DFT results

When the 12 O atoms (those within 4 Å of the defect) at an O vacancy holding one H (charge +1; as H on metal; the missing O was bonded to 3 In and 1 Ga; nearest metals Ga at 1.9 Å, In at 2.1 Å, In at 2.3 Å, In at 2.7 Å and In at 3.6 Å) in a-InGaO (In:Ga = 1:2) is calculated with r²SCAN (remark: not checked against measurements; a learned potential made the glass; without the cell's charged background, about 0.2 eV higher per unit of positive charge), the mean O 1s ΔBE (initial state, same atoms, defective minus defect-free) is 0.14 eV.